crystal	space group	case	theory	atomic volume [Å³/atom]
SnGe	R-3m	-	PBE	30.4
scandium gallium nitride Sc2GaN3	P-3m1, trigonal	-	MACE-MPA-0 (machine-learned potential)	10.9
sodium silver sulfide NaAgS	Pnma, orthorhombic	external pressure of 2 GPa	SevenNet-0 (machine-learned potential)	18.8
hafnium zirconium nitride Hf3Zr2N5	R-3m, rhombohedral	-	PET-OMAD-S (machine-learned potential)	11.5